Calculated properties

- BaMgS2 (Pmmn): MACE-MPA-0 (machine-learned potential) average volume per atom 26.0 Å3/atom
- Au7Ni2 (P-31m), -1.5% uniaxial strain along [1-100]: EAM (force field) strain energy Es 1.196 meV atom⁻¹, σ_uniaxial (tensile > 0) -1.661 GPa
- Co2AlInO8 (P-1): PET-OMat-S (machine-learned potential) Hill shear modulus 76.20 GPa, polycrystalline Young's modulus (Hill) 198.1 GPa, Poisson's ratio (Voigt–Reuss–Hill average) 0.300, speed of sound (longitudinal, polycrystalline) 7.090 km/s, transverse wave speed cT in a polycrystalline solid 3.791 km/s, θD from elastic constants 582.9 K
- BaScAgSe3 (P2_1/m), +1.6% (001) biaxial strain: LAK calculated minimum direct band gap 1.230 eV
- Co3Ni (R-3m): OFR2 density of electronic states g(E) within roughly 0.2 eV on either side of the Fermi level 1.024 states/eV per atom, mean Fermi velocity ⟨vF⟩ 3.160 10⁵ m/s, spin polarization near EF -71.41 %, highest spin moment of any atom 1.702 μB
- Ti3V3MoMn (R-3): PBEsol elastic stiffness c33 221.1 GPa, elastic stiffness c44 48.38 GPa, Poisson's ratio (Voigt–Reuss–Hill average) 0.445
- MnAs2O6 (P-31m), up-up-down magnetic order: PBEsol total magnetic moment per atom 0.19 μ_B/atom
- Rb3ClBr2 (P-3m1), keeping the Cs3ClBr2 lattice: r2SCAN calculated minimum direct band gap 4.575 eV